Simulation summary

Compound & System & Functional & Remark & log10 of the hop frequency (s⁻¹) of H2 over its lowest migration barrier at 100 °C, q = 0 & log10 of the hop frequency (s⁻¹) of H2 over its lowest migration barrier at 250 °C, q = 0 & log10 of the hop frequency (s⁻¹) of H2 over its lowest migration barrier at 400 °C, q = 0 \\
\hline
H2 as a molecular interstitial in a low-density model of amorphous InGaZnO4 at 5.24 g/cm³ & mean over sites beside voids & HISS + transition-state theory with r2SCAN prefactors & a learned potential made the glass; not checked against measurements & -2.0 & 1.9 & 4.0 \\